atomic Cl coadsorbed with a pre-existing O adlayer (5.9 atoms nm⁻²) on Si-terminated Mo3Si(110), surface cell area 1.35 nm² / rev-vdW-DF2 / shortest Cl-Si distance (adsorbate Cl, surface Si): 2.10 Å